| crystal | symmetry | system | method | remark | result |
|---|---|---|---|---|---|
| amorphous In-Zn-O with In:Zn = 1:3 | - | O atom (bonded to 2 In and 1 Zn; to 2 In and 2 Zn without the defect; 2.58 Å from the defect) at an O vacancy holding two H (charge 0; as two H on metals; the missing O was bonded to 2 In and 2 Zn; nearest metals Zn at 1.9 Å, Zn at 2.3 Å, In at 2.4 Å, In at 2.6 Å and Zn at 2.7 Å) | HSE06 on r2SCAN geometries | such values missed their lab check; a learned potential made the glass; includes a lasting rearrangement of the glass | quadrupole coupling C_Q of ¹⁷O 5.08 MHz |
| LuIrGe | Pnma | r2SCAN structure, axes b < a < c | LAK | - | product ρλ of resistivity and mean free path (constant mean free path, along a) 47.8 ×10⁻¹⁶ Ω m²; product ρλ of resistivity and mean free path (constant mean free path, along b) 29.7 ×10⁻¹⁶ Ω m²; product ρλ of resistivity and mean free path (constant mean free path, along c) 34.3 ×10⁻¹⁶ Ω m²; product ρλ of resistivity and mean free path (constant mean free path, from the conductivity's mean over directions) 35.8 ×10⁻¹⁶ Ω m² |